Calculated properties

[PBEsol] monoclinic ordered Hg0.25Zn0.75Se0.125S0.125Te0.75 (Cm): volume = 28 Å³ per atom
[r²SCAN] orthorhombic MgLaRhSi2 (F222): volume = 19 Å³ per atom